CsRbKNaS2 in Pmm2 / WC / energy of mixing from CsRbNa2S2 and CsRbK2S2 in the P4mm structure: 24.56 meV/atom